- La6S2SbTe3 (C2/m): DFT (r2SCAN) unit-cell edge length a 7.662 Å, length of lattice vector b 13.27 Å, c lattice constant 7.851 Å, D_calc 6.173 g/cm³, mean nearest-neighbor separation 3.057 Å, β (conventional cell) 109.0 deg
- IrRh2Zn (I-4m2): DFT (r2SCAN) unit-cell edge length a 3.811 Å, c lattice constant 7.554 Å, D_calc 14.03 g/cm³, mean nearest-neighbor separation 2.683 Å, min. internuclear distance 2.683 Å
- As2NiRb2 (C2/c), Au_{Ni} defect, 1/6 substitution: DFT (r2SCAN) unit-cell edge length a 6.878 Å, length of lattice vector b 14.41 Å, c lattice constant 5.937 Å, average distance from the dopant site to its 4 nearest neighbors 2.600 Å, ΔV_atom/V_atom 1.331 %
- As2Ni4SbSr (P4/mmm): DFT (r2SCAN) unit-cell edge length a 3.945 Å, c lattice constant 9.081 Å
- KAg3CdC6N6 (P312): DFT-PBEsol unit-cell edge length a 6.754 Å, c lattice constant 8.389 Å
- Ag2Se4TiZn (C2): hybrid DFT (HSE06) unit-cell edge length a 8.480 Å, length of lattice vector b 11.28 Å, c lattice constant 5.995 Å, D_calc 5.281 g/cm³, mean nearest-neighbor separation 2.473 Å, average nearest-neighbor distance around Ti (CN = 4) 2.394 Å
- TiNiAg (I4mm), Zn substituting for Ni, 1 in 9: DFT (r2SCAN) unit-cell edge length a 3.190 Å, c lattice constant 8.619 Å, average distance from the dopant site to its 9 nearest neighbors 2.692 Å, ΔV_atom/V_atom 0.956 %
- Zr3Nb3C2N4 (P4mm), Pb substituting for Nb (site 1 of 3), 1 in 12: DFT (r2SCAN) unit-cell edge length a 3.214 Å, c lattice constant 13.77 Å, average distance from the dopant site to its 6 nearest neighbors 2.422 Å, ΔV_atom/V_atom 2.136 %
- Ca3Pt4Zn7 (P-1), Mg substituting for Zn (next to 3 Pt and 5 Zn), 1 in 14: DFT (r2SCAN) unit-cell edge length a 4.293 Å, length of lattice vector b 8.091 Å, c lattice constant 8.346 Å, average distance from the dopant site to its 8 nearest neighbors 2.798 Å, ΔV_atom/V_atom 0.959 %
- diiron silicide (P-3m1), Sb_{Si} defect, x_Sb = 25%: DFT (r2SCAN) unit-cell edge length a 4.020 Å, c lattice constant 5.250 Å, average distance from the dopant site to its 8 nearest neighbors 2.652 Å, ΔV_atom/V_atom 15.48 %
- Au5Cu4Mg (P4/mmm): DFT (r2SCAN) unit-cell edge length a 3.203 Å, c lattice constant 14.69 Å
- Mn2Ni5Ge (Pbam): DFT (r2SCAN) unit-cell edge length a 5.031 Å, length of lattice vector b 9.985 Å, c lattice constant 3.703 Å
- copper nitride (Pm-3m), P_{Cu} defect, 1/24 substitution: DFT (r2SCAN) unit-cell edge length a 3.796 Å, average distance from the dopant site to its 2 nearest neighbors 2.025 Å, ΔV_atom/V_atom 0.568 %
- SrZnSb2 (P4/nmm): DFT (r2SCAN) unit-cell edge length a 4.399 Å, c lattice constant 11.58 Å
- RhTi2 (I4/mmm), In_{Rh} defect, x_In = 20%: DFT (r2SCAN) unit-cell edge length a 3.106 Å, c lattice constant 9.841 Å, average distance from the dopant site to its 8 nearest neighbors 2.781 Å, ΔV_atom/V_atom 4.109 %
- Ag5AuTe8 (I-4): DFT-PBEsol unit-cell edge length a 9.171 Å, c lattice constant 9.321 Å
- ordered In0.2Ga0.8As0.2Sb0.8 (R3m): DFT (r2SCAN) unit-cell edge length a 4.333 Å, c lattice constant 53.25 Å
- gallium nitride (P4_2/mnm): hybrid DFT (HSE06) unit-cell edge length a 5.469 Å, c lattice constant 3.182 Å
- L12 CrPt3 (Pm-3m), Ge_{Cr} defect, 1/8 substitution: DFT (r2SCAN) unit-cell edge length a 3.901 Å, average distance from the dopant site to its 12 nearest neighbors 2.767 Å, ΔV_atom/V_atom 0.519 %
- CaSn2Se3 (C2/m), Sc substituting for Ca, 1 in 5: DFT-PBEsol unit-cell edge length a 7.221 Å, length of lattice vector b 12.64 Å, c lattice constant 4.173 Å, average distance from the dopant site to its 6 nearest neighbors 2.763 Å, ΔV_atom/V_atom -0.968 %
- HfPt9Zn2 (P4/mmm), Au_{Pt} defect (site 3 of 4), 1/18 substitution: DFT (r2SCAN) unit-cell edge length a 3.960 Å, c lattice constant 11.70 Å, average distance from the dopant site to its 12 nearest neighbors 2.790 Å, ΔV_atom/V_atom 0.618 %
- Co2NiSi5Ta (P3m1): DFT-PBEsol unit-cell edge length a 3.807 Å, c lattice constant 9.590 Å, D_calc 6.869 g/cm³, mean nearest-neighbor separation 2.318 Å, min. internuclear distance 2.290 Å
- Mg3S2Se (Immm): hybrid DFT (HSE06) unit-cell edge length a 3.734 Å, length of lattice vector b 5.293 Å, c lattice constant 11.22 Å, D_calc 3.236 g/cm³, mean nearest-neighbor separation 2.600 Å, min. internuclear distance 2.579 Å
- HfS3Se7Sn4 (P3m1): r²SCAN+rVV10 unit-cell edge length a 3.761 Å, c lattice constant 30.72 Å